tetragonal RbKNaTaSe4 in I-4, tetragonal by r²SCAN -> theoretical density 3.881 g/cc, average nearest-neighbor distance 2.719 Å, unit cell dimension a 7.897 Å, unit cell dimension c 8.844 Å, mean interatomic distance between sodium and its 4 nearest neighbouring atoms 2.861 Å, mean interatomic distance between potassium and its 4 nearest neighbouring atoms 3.208 Å
BaSrZr2O6 in Imm2 by SevenNet-l3i5+D3(BJ) (machine-learned potential) -> average volume per atom 14.6 Å^3/atom